Calculated properties

tetragonal Rb4GaI5(100) surface (I4, #79), 5.6-Å-thick slab by HSE06 hybrid DFT -> calculated minimum direct band gap 3.613 eV
orthorhombic MgGe2O5 (Pbam, #55) by r2SCAN meta-GGA -> mean atomic volume 10.1 Å³ per atom
tetragonal Sc2TiMnSi2 (P-4m2, #115), neutral H_i defect, 24-atom supercell by PBEsol+DMFT -> maximum long-time d-shell magnetic moment in the paramagnetic phase 1.017 Bohr magnetons, largest instantaneous d-electron local moment 2.228 Bohr magnetons
YScInN3 (C2), neutral Sc-on-Y antisite (site 2 of 2), 48-atom cell by HSE06 hybrid DFT -> calculated largest gap near EF 2.609 eV, calculated energy separation between the highest filled and lowest empty states 2.609 eV